First-principles data

When tetragonal Mn2NiMg3 (P4/mmm) is calculated with LAK, the density of states within about 0.2 eV of the Fermi energy is 0.530 states/eV per atom, the degree of spin polarisation around EF is -34.77 % and the largest local magnetic moment (spin contribution) is 3.904 Bohr magnetons.
When rhombohedral Zr2Au2C (R-3m) (constrained to the Ti2Au2C lattice) is calculated with hybrid DFT (HSE06), the density of states within about 0.2 eV of the Fermi energy is 0.318 states/eV per atom, the Voigt–Reuss–Hill shear modulus is 93.97 GPa, the Young's modulus (Voigt–Reuss–Hill average) is 252.9 GPa, the elastic tensor component C11 is 361.1 GPa, the elastic tensor component C12 is 187.4 GPa and the elastic tensor component C13 is 230.7 GPa.
We ran DFT (r2SCAN) on tetragonal Al3Ni4 (I4/mmm) (constrained to the Ti3Ni4 lattice) and found that its density of states within about 0.2 eV of the Fermi energy is 0.644 states/eV per atom.
When trigonal TiNi2Si6 (P-3m1) (ε_biax = -1% in the (0001) plane) is calculated with DFT-PBEsol, the density of states within about 0.2 eV of the Fermi energy is 0.391 states/eV per atom, the strain-induced change in total energy is 2.967 meV/atom and the mean in-plane stress σ∥ (positive = tensile) is -3.243 GPa.
When orthorhombic TiCo2PtAl2 (Amm2) is calculated with DFT (LDA), the density of states within about 0.2 eV of the Fermi energy is 0.807 states/eV per atom, the degree of spin polarisation around EF is -11.84 % and the largest local magnetic moment (spin contribution) is 0.318 Bohr magnetons.
When tetragonal NdIrSb (I4_1md) is calculated with DFT (r2SCAN), the density of states within about 0.2 eV of the Fermi energy is 0.698 states/eV per atom, the degree of spin polarisation around EF is 42.39 % and the largest local magnetic moment (spin contribution) is 2.812 Bohr magnetons.
When monoclinic CuZr (Cm) is calculated with WC, the density of states within about 0.2 eV of the Fermi energy is 0.998 states/eV per atom.
We ran DFT (LDA) on IrRh2CoAl4 (R-3m) and found that its density of states within about 0.2 eV of the Fermi energy is 0.401 states/eV per atom.
When RuMn2Al3 (P4/mmm) is calculated with MVS, the density of states within about 0.2 eV of the Fermi energy is 0.499 states/eV per atom, the degree of spin polarisation around EF is -12.69 % and the largest local magnetic moment (spin contribution) is 3.155 Bohr magnetons.
When LaAu2SbAs (P4/nmm) is calculated with HSE12s, the density of states within about 0.2 eV of the Fermi energy is 0.203 states/eV per atom.
We ran hybrid DFT (HSE06) on tetragonal W3S2 (I4/mmm) (constrained to the Nb3S2 lattice) and found that its density of states within about 0.2 eV of the Fermi energy is 0.535 states/eV per atom.
We ran hybrid DFT (HSE06) on trigonal AgAuNiSn (P3m1) and found that its density of states within about 0.2 eV of the Fermi energy is 0.242 states/eV per atom and its Fermi velocity averaged over the Fermi surface is 5.837 10⁵ m/s.